When the gas-phase reaction AlMe2(NHtBu) → AlMe2(NH2) + Me2C=CH2 is calculated with transition-state theory on ωB97M(2)//PBE0-D3(BJ) (remark: not checked against measurements), the log10 of the HPL rate constant k∞ in s⁻¹ at 200 °C is -20.3, the log10 of the HPL rate constant k∞ in s⁻¹ at 300 °C is -14.4 and the log10 of the HPL rate constant k∞ in s⁻¹ at 400 °C is -10.2.
When the reaction Ru(tmm)(CO)3 → C7H5O3Ru* + H* (by C-H scission, and then H2O leaves to the gas; Ru(tmm)(CO)3 = tricarbonyl(trimethylenemethane)ruthenium) at a full inhibitor layer of acetylacetone (enol) (bound by Hacac + OH* → C5H7O2* + H2O; 2.8 per nm²), less one molecule per cell, on wurtzite-type CoO(0001) surface with a bridging OH coverage of 5.7 nm⁻² (model of the native oxide of Co) (1.40 nm² cell) is calculated with optB88-vdW//r²SCAN+rVV10 (remark: not checked against measurements; other bonds change too; this method nearly closes the oxide's gap), the ΔE_rxn (separated reactants → adsorbed products) is -0.23 eV and the ΔE_rxn (separated reactants → separated products) is 0.51 eV.
We ran CCSD(T)//ωB97X-D3(BJ) on the gas-phase ion-pair formation e⁻ + ZnH(tBu) → ZnH⁻ + tBu⁺ + e⁻ (remark: not checked against measurements) and found that its thermodynamic energy threshold E_thr at 0 K is 8.76 eV.
When the ligand transfer F* + TiCl4 → Cl* + TiFCl3, which hands Cl to a top Zn atom (originally bonded to 4 F and 1 O) on fluorinated wurtzite ZnO(10-10), with 11.9 F per nm² (1.34 nm² cell) is calculated with HSE06-D3(BJ)//r²SCAN+rVV10 (remark: r2SCAN+rVV10 missed its lab check on barriers; a higher saddle may lie on the way; a ligand has nearly transferred in the adsorbed state; a lower path may exist; the barrier may be largely the molecule's release from another site; the saddle covers only part of the step; the surface is metastable, as it has a lower form), the activation energy from the adsorbed state is 0.82 eV.
We ran r²SCAN+rVV10 on a free-standing (001) slab of tetragonal (P42/nmc) HfO2 with 4 cation layers (indexed on a 3.6 × 3.6 × 5.2 Å cell, bare) (remark: this method missed its lab check; it may have no barrier to the lower form; only metastable) and found that its interlayer relaxation between cation layers 1 and 2 relative to the bulk (numbered from the surface, averaged over both faces) is 1.9 % and its interlayer relaxation between cation layers 2 and 3 relative to the bulk (numbered from the surface, averaged over both faces) is 1.5 %.
When the gas-phase DEA channel SiF2(NH2) + e⁻ → SiF2 + NH2⁻ is calculated with r²SCAN-D4//ωB97X-D3(BJ) (remark: not checked against measurements), the thermodynamic energy threshold E_thr at 0 K is 2.21 eV.
When the gas-phase dissociative ionization e⁻ + InMeF2 → InF2 + CH3⁺ + 2 e⁻ is calculated with r²SCAN-D4//ωB97X-D3(BJ) (remark: not checked against measurements), the thermodynamic energy threshold E_thr at 0 K is 12.59 eV.
We ran binary-encounter-Bethe (BEB) theory on Hartree-Fock orbitals with an ωB97M-V threshold on gaseous nPrSH (name: 1-propanethiol) (remark: not checked against measurements) and found that its Maxwell-averaged electron ionisation rate coefficient ⟨σv⟩ at Te = 2 eV is 3.4e-16 m³/s, its Maxwell-averaged electron ionisation rate coefficient ⟨σv⟩ at Te = 3 eV is 2.6e-15 m³/s, its Maxwell-averaged electron ionisation rate coefficient ⟨σv⟩ at Te = 5 eV is 1.6e-14 m³/s and its Maxwell-averaged electron ionisation rate coefficient ⟨σv⟩ at Te = 10 eV is 8.4e-14 m³/s.
When the gas-phase dissociation Zr(OEt)2 → Zr(OEt) + OEt is calculated with PBE0-D3(BJ)//ωB97X-D3(BJ) (remark: not checked against measurements; a ground state's spin is unsure; a structure keeps a stray imaginary mode), the bond cleavage energy at 0 K is 4.86 eV.
We ran PBEsol ΔSCF on r²SCAN+rVV10 geometries on a surface O atom (bonded to H and Si, and to Hf of the adsorbate; donating an H bond to O; level with the adsorbate-free surface's top heavy atom; one of 2 alike) beside the adsorbed product of the step O-H* + Hf(NMe2)4 → O-Hf(NMe2)3* + HNMe2 on 4H-SiC(0001), with one OH on each top Si atom (coverage 1.02 per nm²) (remark: its lab check passed, but had no case like this; an idealized termination; the product may have lower forms) and found that its O 1s XPS peak position on a binding-energy scale zeroed at the adsorbate-free surface's vacuum level and calibrated with one measured line is 537.14 eV.
When an H atom (neighbours Zn at 1.70 Å (which has 3 O), In at 2.03 Å (5 O); nearest O at 2.49 and 2.59 Å; H at 1.84 Å) at an O vacancy holding two H (charge +1; as two H on metals; the missing O was bonded to 2 In and 2 Zn; nearest metals Zn at 1.8 Å, Zn at 2.4 Å, In at 2.5 Å, In at 2.6 Å and Zn at 2.7 Å) in indium zinc oxide (amorphous, 1 In per 3 Zn) is calculated with HSE06 on r²SCAN geometries (remark: a learned potential made the glass; the structure isn't a minimum in HSE06; this form is never the stable one in HSE06), the isotropic ¹H HFCC is 663 MHz, the principal hyperfine parameter Aii of ¹H (smallest in magnitude) is 659 MHz, the ¹H hyperfine coupling tensor principal component (intermediate in magnitude) is 664 MHz and the A_max(¹H) (hyperfine principal value of largest magnitude) is 667 MHz.
We ran r²SCAN ΔSCF on r²SCAN+rVV10 geometries on a surface O atom (bonded to 2 Si, and to Hf of the adsorbate; 1.0 Å below the adsorbate-free surface's top heavy atom; one of 2 alike) beside intact adsorbed HfF4 on dehydrated amorphous SiO2 surface exposing strained silicon atoms and bearing 1.4 free OH groups per square nanometer (coverage 0.69 per nm²) (remark: its lab check passed, but had no case like this; one small patch, and a learned potential made the glass; the surface is metastable, as it has a lower form; partly dissociated, with a bond stretched by over 18%; at best metastable, as a reacted form is lower) and found that its O 1s XPS peak position on a binding-energy scale zeroed at the adsorbate-free surface's vacuum level and calibrated with one measured line is 537.88 eV, its ΔBE(O 1s) vs. the substrate peak is -0.29 eV, its ΔBE_initial(O 1s) vs. substrate peak is 0.05 eV and its final-state term of ΔEB(O 1s) relative to the substrate peak is -0.34 eV.
When the reactant complex of the gas-phase reaction MoOF4 + Si(O)(OSiH3)2 → MoO(OSiF(OSiH3)2)F3 (singlet; second reactant: a molecular model of a silanone, which is an Si=O; surface modeled: silica) is calculated with ωB97M-V//ωB97X-D3(BJ) (ωB97X-V for some structures) (remark: not checked against measurements), the 298 K enthalpy referenced to the isolated reactants is -87.1 kJ/mol.
We ran HSE06 on r²SCAN geometries on an In atom (neighbours O at 2.06, 2.08, 2.15 and 2.27 Å; nearest metal Ga at 3.08 Å; 1.99 Å from the defect) with the most spin in its sphere at an O vacancy (charge +1; the missing O was bonded to 2 In, 1 Ga and 1 Zn; nearest metals In at 2.0 Å, Zn at 2.2 Å, Ga at 2.3 Å, In at 2.8 Å and Zn at 3.2 Å) in amorphous InGaZnO4 (remark: not checked against measurements; a learned potential made the glass; it may ionize in a larger cell; this method's Ga and In couplings were 30 to 70% too small in two measured radicals; the isotropic part lacks core polarization; this form is never the stable one in HSE06) and found that its isotropic hyperfine interaction with the indium-115 nucleus is 3344 MHz, its ¹¹⁵In HFCC (smallest-magnitude principal component) is 3268 MHz, its ¹¹⁵In hyperfine coupling tensor principal component (intermediate in magnitude) is 3272 MHz and its largest-magnitude principal value of the ¹¹⁵In hyperfine tensor is 3493 MHz.
When Cl on Si's site in diamond cubic Si (Fd-3m) (charge +1, no free-carrier scattering, 1e20 defects/cm³) is calculated with r²SCAN + T-matrix and Boltzmann transport (remark: this method missed its lab check on dopants that give free carriers; rough, as its electronic state depends on the k-points; rough, as an atom is too loosely held to be harmonic; its structure depends on the supercell's size), the mean phonon scattering rate at 1 THz due solely to defect-induced IFC changes is 0.83 ns⁻¹, the mean phonon scattering rate at 1.5 THz due solely to defect-induced IFC changes is 6.9 ns⁻¹, the mean phonon scattering rate at 2 THz due solely to defect-induced IFC changes is 190 ns⁻¹, the mean phonon scattering rate at 3 THz due solely to defect-induced IFC changes is 150 ns⁻¹, the mean phonon scattering rate at 4 THz due solely to defect-induced IFC changes is 170 ns⁻¹ and the mean phonon scattering rate at 6 THz due solely to defect-induced IFC changes is 120 ns⁻¹.
When Pca2₁ ZrO2 with 9.38% Co on cation sites, compensated by vacancies on 4.69% of O sites (stress-free, one quasi-random Zr29Co3O61 cell, single domain, axis 1 the long one and 3 along the polarization as counted from fluorite) is calculated with HSE06 (remark: not checked against measurements), the e33 is -0.63 C/m², the e31 is -0.85 C/m², the e32 is -1.08 C/m², the e15 is -0.12 C/m² and the e24 is 0.54 C/m².
We ran PBEsol + Boltzmann transport with a constant mean free path on Mo3B2 (P4/mbm) (r2SCAN structure) (remark: the same calculation in r2SCAN missed its lab check) and found that its ordinary Hall effect (OHE) coefficient in a weak a-axis magnetic field at 295 K (negative for electrons) is -1.36 ×10⁻¹⁰ m³/C, its ordinary weak-field Hall coefficient at 295 K with the field along the c axis (negative for electron-like carriers) is -0.966 ×10⁻¹⁰ m³/C and its ordinary Hall effect (OHE) coefficient averaged over orientations at 295 K (weak field, negative for electrons) is -1.23 ×10⁻¹⁰ m³/C.
We ran scalar-relativistic r²SCAN on a two-atom system of uncharged Sc and Ga in free space (lowest electronic state found, head-on collision, by centre-of-mass energy) (remark: not checked against measurements) and found that its minimum approach distance at an energy of 1 eV is 1.948 Å, its minimum approach distance at an energy of 3 eV is 1.793 Å, its minimum approach distance at an energy of 10 eV is 1.532 Å, its minimum approach distance at an energy of 30 eV is 1.271 Å, its minimum approach distance at an energy of 100 eV is 0.990 Å and its minimum approach distance at an energy of 300 eV is 0.738 Å.
When La–Ge co-doped polar o-phase ZrO2 (Pca2_1) with La on 6.25% and Ge on 3.12% of cation sites, compensated by vacancies on 1.56% of O sites (stress-free, one quasi-random Zr29La2GeO63 cell, uniform polarization reversal with the polar and spacer layers swapping roles) is calculated with r²SCAN (remark: the same calculation in r2SCAN+rVV10 missed its lab check; includes an atom's hop to another site; real films switch at far lower fields), the ideal coercive field from the steepest point of the switching energy profile, forward is 10.7 MV/cm and the intrinsic coercive field from the maximum slope of the switching path, backward is 5.2 MV/cm.
We ran scalar-relativistic ωB97M-V on a two-atom system of uncharged Ge and Hf in free space (lowest electronic state found, spin-unrestricted) (remark: unlike r2SCAN's) and found that its net number of unpaired spins at a separation of 1.3 Å is 0.00 and its net number of unpaired spins at a separation of 2.2 Å is 2.
We ran rev-vdW-DF2 on SiI3OC(CH3)(CHC(CH3)(O))_ad → acac_ad + SiI3_ad on RuSi(110) (CsCl prototype, Ru/Si termination) (acac: acetylacetonate) (remark: this method missed its lab check; it probably has a faster way to split; only an estimate, as no saddle converged) and found that its saddle-point energy with respect to the gaseous reactant is -1.12 eV.
When the etch step *Ga + *OH + HCl(g) → *Ga-Cl + H2O(g) (HCl turning OH into H2O) on GaN(10-10), with one OH on each top Ga and one H on each top N (0.99 nm² cell) is calculated with transition-state theory on rev-vdW-DF2//r²SCAN+rVV10 (remark: not checked against measurements; a higher saddle may lie on the way; the products lie above the transition state; the saddle covers only a later part of the step), the log10 of the rate of passage through the TS in s⁻¹ per free site from the gas-phase reactant at 1 Torr and 600 °C is 4.5, the decadic logarithm of the rate coefficient in s⁻¹ for passage over the barrier from the path's initial configuration at 25 °C is 8.1, the decadic logarithm of the rate coefficient in s⁻¹ for passage over the barrier from the path's initial configuration at 250 °C is 10.1 and the decadic logarithm of the rate coefficient in s⁻¹ for passage over the barrier from the path's initial configuration at 600 °C is 11.2.
When a Ru atom (bonded to 7 C) of intact adsorbed tricarbonyl(1,3-cyclohexadiene)ruthenium on bare Cu(111) (coverage 1.14 per nm²) is calculated with r²SCAN ΔSCF on r²SCAN+rVV10 geometries (remark: not checked against measurements; at best metastable, as a reacted form is lower; less sure for a transition metal in a compound), the core-level Ru 3d5/2 binding-energy shift (relative to Ru bonded to 7 C in gaseous Ru(chd)(CO)3, after adding the adsorbate-free surface's work function) is -1.50 eV, the initial-state part of the Ru 3d5/2 shift (relative to Ru bonded to 7 C in gaseous Ru(chd)(CO)3, after adding the adsorbate-free surface's work function) is 0.83 eV and the final-state (screening) part of the Ru 3d5/2 shift (relative to Ru bonded to 7 C in gaseous Ru(chd)(CO)3, after adding the adsorbate-free surface's work function) is -2.33 eV.
When the bcc W Σ13(320)[001] symmetric tilt GB is calculated with RPBE (remark: not checked against measurements), the W_sep (work of separation) is 4.53 J/m².